amorphous In-Zn mixed oxide with a molar In-to-Zn ratio of 5:1, O atom (bonded to 4 In; 3.71 Å from the defect) at an O vacancy holding two H (charge +2; as one H on metal and a hydroxyl; the missing O was bonded to 2 In and 1 Zn; nearest metals Zn at 1.8 Å, In at 2.2 Å, In at 2.5 Å, In at 3.4 Å and In at 3.4 Å) by r2SCAN (remark: such values missed their lab check; a learned potential made the glass) → quadrupole coupling C_Q of ¹⁷O 2.61 MHz, field-gradient asymmetry η 0.33
diamond cubic Si (Fd-3m), Au on Si's site next to interstitial vanadium (V, which isn't a vacancy), charge +1, spin 1/2, about C2v symmetry, nucleus: Si with 4 Si at 2.34 to 2.36 Å, 4.81 Å from the atom with the most spin, mean of 2 alike by r2SCAN on HSE06 geometries (remark: the ground state is unsure; may be spin-contaminated) → net spin on the atom (in its Voronoi cell) 0.014 electrons
H-passivated Si(001)-2×1, reaction GeH3SiH3(g) + H* → SiH3* + GeH4(g) (exchange with a surface group; the molecule's Si atom gives one of its own H atoms to the leaving group, and takes the surface's) at a surface Ge atom next to Si, 2.36 nm² cell by HSE06-D3(BJ)//r2SCAN+rVV10 with a ωB97M-V cluster correction (remark: not checked against measurements) → adsorption energy before reaction (negative if bound) -0.50 eV, reaction energy (from the separated reactants to the separated products) -0.34 eV, reaction energy (from the separated reactants to the adsorbed products, before desorption) -0.55 eV, desorption energy of the gaseous product 0.21 eV
ordered GeSe0.25S0.75 (P-1, triclinic), Sn incorporated on the S sublattice (SnS), an ordered alloy, on the 2i site with 3 Ge neighbours at a mean 2.43 Å by HSE06 (remark: a charge may not be stable) → transition level above valence band (0/-1) 0.90 eV, transition level below conduction band (0/-1) 0.74 eV, transition level above valence band (-1/-2) 0.92 eV, transition level below conduction band (-1/-2) 0.72 eV
adsorbate-free Mo(110), band of the antisymmetric N-C stretch of CH3 bonded to N (mixed with the rock of CH3 bonded to N; one mode per cell) at the reacting site before the step NMe2* → NMe* + CH3* (earlier: NMe2 is adsorbed alone), 1.1 nm² cell by r2SCAN+rVV10 → mean length of the stretching bonds 1.470 Å, Cartesian force constant between the bond's two atoms (along the bond) 17.6 eV/Å², share of the named motion in the band 61 %
gas-phase proton-transfer reaction SiH3Br + H2 → SiH4 + HBr by r2SCAN-D4//ωB97X-D3(BJ) (remark: the same calculation in ωB97M-V missed its lab check on activation energies) → activation enthalpy at 298 K (from separated reactants, singlet path) 206.9 kJ/mol
nickel monoaluminide (NiAl) (Pm-3m, cubic), O adatom on the (110) surface, unreconstructed, with the step along [1-11], on the vicinal (5 4 -1) surface with terraces 10.5 Å wide, one O per 9.9 Å of step, with O in the terrace's middle, bonded to 1 Al of the terrace and 2 Ni of the terrace by PBEsol → height above the unrelaxed terrace 1.10 Å, shortest O-Al distance 1.76 Å
gaseous GeEtCl, name: chloro(ethyl)germanium by binary-encounter-Bethe (BEB) theory on Hartree-Fock orbitals with an ωB97M-V threshold (remark: this method missed its lab check) → peak total electron-impact ionization cross section 12.3 Å²